DFT results

[GGA-PBEsol] La₆GeBi₂ (space group #38): calculated band gap = 0.00 eV
[r²SCAN] Ba₂FeF₆ (space group #139), spins alternating (101) planes: calculated band gap = 1.14 eV
[r²SCAN] FeSeO (space group #14), +2.4% biaxial strain in the (100) plane: volume per atom = 12.4 Å³/atom
[GGA-PBEsol] VWO₂ (space group #166): calculated density = 10.57 g/cc, mean distance to the closest neighbouring atom = 2.011 Å, length of lattice vector a = 2.711 Å, c-axis lattice parameter = 19.75 Å, ⟨dNN⟩ (W site, 2-fold coordination) = 2.049 Å
[GGA-PBEsol] La2Ir3CuGa4 (space group P-4m2): volume per atom = 18.4 Å³/atom
[r2SCAN+rVV10] VSn3Se8 (space group P2/m): formation energy = -0.49 eV/atom
[MGGAC] Na₂InBiCl₆ (space group #146) (remark: doubtful): hole effective mass mh* harmonically averaged over directions = 2.328 m_0
[r²SCAN] B2 CoGa (space group Pm-3m), at 5 GPa: calculated band gap = 0.00 eV
[HSE06] LiAg₂Cl₃ (space group #63) (remark: doubtful: it includes the strain energy of another functional's geometry): energy relative to the I4/mmm ordering = -5.379 meV per atom
[PBEsol+DMFT] Fe3SiTe2 (space group P63/mmc): maximum PM-phase persistent d-shell moment = 1.671 Bohr magnetons, largest instantaneous d-shell moment m_inst = 2.274 Bohr magnetons, quasiparticle mass enhancement factor m*/mb = 3.046
[r2SCAN+D3(BJ)] W₃S₂Se₂Te₂ (space group #156), at 0.5 GPa: volume per atom = 21.4 Å³/atom
[r²SCAN] Pd₇PbP₂ (space group #139), +2.4% biaxial strain in the (001) plane, other dimensions held: ΔE vs. the undeformed cell = 19.82 meV per atom, mean in-plane stress σ∥ (positive = tensile) = 7.752 GPa